Computed values

compound & space group & functional & remark & energy of mixing ΔE$_{mix}$ (reference states: Rb$_{2}$GeClBr$_{3}$ and Rb$_{2}$GeClI$_{3}$, both in space group Immm) [meV/atom] \\
\hline
Br$_{2}$ClGeIRb$_{2}$ & Immm, no. 71 & rSCAN & doubtful: it includes the strain energy of another functional's geometry & 30.57 \\